Within r2SCAN+rVV10, monoclinic La6PtTe5 (space group C2/m, no. 12) is found to have a Fermi-level density of states g(E_F) in the presence of SOC of 0.50 per eV per atom.
Hf2ZrPd3 (space group Cmmm) was studied in r2SCAN, where its Fermi-level density of states g(E_F) in the presence of SOC equals 0.86 per eV per atom.
Within r2SCAN, Y3Pt2Sn4 (space group C2/m) is found to have a Fermi-level density of states g(E_F) in the presence of SOC of 0.43 per eV per atom.
orthorhombic VRhPt2 (space group Ama2, no. 40) was studied in r2SCAN, where its Fermi-level density of states g(E_F) in the presence of SOC equals 0.79 per eV per atom and its cohesive energy with SOC equals 5.52 eV per atom.
Within r2SCAN, WNi5Ir4 (space group P-1) is found to have a Fermi-level density of states g(E_F) in the presence of SOC of 1.00 per eV per atom and a cohesive energy with SOC of 5.66 eV per atom.
Within r2SCAN, rhombohedral Ca3PtO6 (space group R-3, no. 148) is found to have a Fermi-level density of states g(E_F) in the presence of SOC of 0.30 per eV per atom and a cohesive energy with SOC of 5.02 eV per atom.
Ta5Nb4Sn2 (space group P-1) was studied in r2SCAN, where its Fermi-level density of states g(E_F) in the presence of SOC equals 0.82 per eV per atom.
Within r2SCAN, Sr5Pa5O18 (space group P-1) is found to have a Fermi-level density of states g(E_F) in the presence of SOC of 0.26 per eV per atom.
Within r2SCAN, tetragonal Ca2PtGa10 (space group I4/mmm, no. 139) is found to have a Fermi-level density of states g(E_F) in the presence of SOC of 0.26 per eV per atom.
Within r2SCAN, trigonal ScRhSb2 (space group P-3m1, no. 164) is found to have a Fermi-level density of states g(E_F) in the presence of SOC of 0.40 per eV per atom.
tetragonal URu4B4 (space group I41/acd, no. 142) was studied in r2SCAN, where its Fermi-level density of states g(E_F) in the presence of SOC equals 0.14 per eV per atom.
Within r2SCAN, orthorhombic TlPdPuS3 (space group Cmcm, no. 63) is found to have a Fermi-level density of states g(E_F) in the presence of SOC of 0.28 per eV per atom.